Computed values

At the r2SCAN meta-GGA level, a Hf3Ta2Si3B(11-20) slab [P63/mcm] shows a surface energy of 2.4 J/m². According to r2SCAN meta-GGA, VFeRuAl [F-43m] has a volume of 12 Å³ per atom. According to r²SCAN+U, LiSr8Cu3(AsO4)7(SO4) [Pm] has a formation energy of -2.2 eV per atom. At the r²SCAN+rVV10 level, ordered OsGa0.5Al1.5 [C2] shows a volume of 14 Å³ per atom.